Simulation summary

| compound | space group | case | functional | N(E) within ~0.4 eV of E<sub>F</sub> [states/eV per atom] |
|---|---|---|---|---|
| ordered Sn<sub>0.5</sub>Ge<sub>0.4</sub>Si<sub>0.1</sub> | Cm | - | r²SCAN | 0.066 |
| Ni2SeS | P3m1 | B substituting for S, 1 in 9 | r²SCAN | 0.598 |